Calculated properties

Task: estimate the PBEsol on rescaled r2SCAN geometries result for a freestanding 0.91-nm-thick (111)-oriented thin film of Mo [Im-3m] (number of atomic layers N = 10) (remark: this method missed its lab check on elements' work functions).
Answer: Φ 4.03 eV